First-principles data

At the Stillinger-Weber (force field) level, HgZn$_2$S$_2$Te (space group P3m1) shows a bulk modulus B$_0$ of 91 GPa.

According to PBEsol0+SOC, ordered Cs$_{0.5}$Rb$_{0.5}$CdP (space group P4mm) has a bulk modulus B$_0$ of 26 GPa.

According to DFT (PBEsol), Ag$_2$HgSiS$_4$ (space group Pmn2$_1$) has a bulk modulus B$_0$ of 66 GPa.

At the MACE-MPA-0 (machine-learned potential) level, CoAgSn$_4$ (space group P4/mmm) shows a bulk modulus B$_0$ of 67 GPa.